First-principles data

1. α-cristobalite SiO₂(101) with a single-silanol density of 4.9 nm⁻², band of the O-H stretch of weakly hydrogen-bonded OH bonded to Si (3 modes per cell) at the reacting site after the step O-H* + SiMe3Cl → O-SiMe2Cl* + CH4, cell area 1.6 nm²: r²SCAN+rVV10 (remark: not checked against measurements; the product may have lower forms) IR intensity per cell with the field normal to the surface 200 km/mol
2. otherwise H-covered Si(110), band of the antisymmetric Ge-H stretch of GeH3 bonded to Ge (one mode per cell) at the reacting site before the step GeH3* → GeH* + H2(g) (at two bonded surface atoms (Ge-GeH3 and Ge-H)), 1.3 nm² cell: rev-vdW-DF2 (remark: not checked against measurements) IR intensity per cell with the field normal to the surface 0.1 km/mol
3. (0001)-oriented β-Si₃N₄ with 6.0 NH₂ and 6.0 NH surface species per nm², band of the antisymmetric Si-N stretch of NH bonded to two Si (one mode per cell) at the reacting site after the step N-H* + Si(nPr)Cl3 → N-Si(nPr)Cl2* + HCl, cell area 1.5 nm²: rev-vdW-DF2 (remark: not checked against measurements; the product may have lower forms) IR intensity per cell with the field normal to the surface 94 km/mol
4. germanium (100)-(2×1) surface with one OH group and one hydrogen atom per dimer and the groups lined up on one side of the row, band of the bend of OH bonded to Ge (2 modes per cell) at the reacting site after the step O-H* + MoO2Cl2 → O-MoO2Cl* + HCl, cell area 1.3 nm²: rev-vdW-DF2 (remark: not checked against measurements; the product may have lower forms) IR intensity per cell with the field normal to the surface 20 km/mol